Simulation summary

Calculations on GaSbTi (space group P4/nmm) with DFT-r2SCAN yield a spectral reflectance R(λ) at 450 nm of 52 %, a spectral reflectance R(λ) at 550 nm of 48 %, a spectral reflectance R(λ) at 633 nm of 44 % and a spectral reflectance R(λ) at 650 nm of 43 %.
With DFT-r2SCAN, we obtain for CeO2Sb2UZn2 (space group P4mm) a free-carrier plasma frequency of 0.66 eV, a root mean square (RMS) electron velocity on the Fermi surface of 2.31 ×10⁵ m/s, a λ × ρ0 of 333 ×10⁻¹⁶ Ω m², a ħω_p,min of 0.23 eV, a max. plasma freq. of 0.80 eV and an electrical resistivity times electron mean free path (ρ·λ) for transport along the best axis of 245 ×10⁻¹⁶ Ω m².
With DFT-r2SCAN, we obtain for Zr3NbGa2C2 (space group P3m1) a cell volume per atom of 16.3 Å³ per atom.
Calculations on RuZnSn (space group I4/mmm) with DFT-r2SCAN yield a Fermi-level DOS projected onto Ru 4d orbitals (per eV per Ru atom) of 1.21, a Fermi-level DOS projected onto Zn 3d orbitals (per eV per Zn atom) of 0.012, a Fermi-level DOS projected onto Sn 5s orbitals (per eV per Sn atom) of 0.055 and a Fermi-level DOS projected onto Sn 5p orbitals (per eV per Sn atom) of 0.25.
With DFT-r2SCAN, we obtain for orthorhombic InLiS2 a Vzz(Li) of 0.014 ×10²¹ V/m², a Li quadrupolar asymmetry parameter ηQ of 0.71, an unsigned quadrupole coupling constant (QCC) of Li of 0.013 MHz, a highest-frequency Li NQR line of 0.007 MHz, a Vzz(In) of 0.74 ×10²¹ V/m² and an In quadrupolar asymmetry parameter ηQ of 0.85.
With DFT-r2SCAN, we obtain for Bi3La3O11 (space group Pn-3) a cell volume per atom of 15.0 Å³ per atom.
Calculations on Ca2Au7Ge (space group P-4m2) with DFT-r2SCAN yield an E_f of -0.43 eV atom⁻¹.
Calculations on Ca2CrNb2O8 (space group P-1) with r2SCAN+U yield a cell volume per atom of 12.6 Å³ per atom.